Calculated properties

When a (001)-oriented Sc₂SbTe surface in P4/mmm (terminated by ScSb over ScTe) is calculated with r²SCAN+rVV10, the work function Φ is 3.87 eV.
We ran r2SCAN on the (001) surface of Rh3PtGe4 in Pm (ending in Ge over Rh, Rh, Ge, Ge and Rh) and found that its work function Φ is 4.47 eV.
When a (100)-oriented CaIrIn₄ surface in Pmma (terminated by In over In and CaIrIn) is calculated with r2SCAN, the work function Φ is 4.31 eV.
We ran r²SCAN+rVV10 on a (110)-oriented Rb₂SbBr₆ surface in Fm-3m (terminated by half a plane of Br over Rb₂SbBr₂) and found that its work function Φ is 5.70 eV.